* PtAu3 (Pmm2), Co substituting for Pt, 1 in 8: r2SCAN+rVV10 density of states within about 0.4 eV of the Fermi level 0.394 states/eV per atom, spin polarisation near the Fermi level -7.27 %, net spin moment of the cell 2.101 μB, largest spin moment on one atom 2.106 μB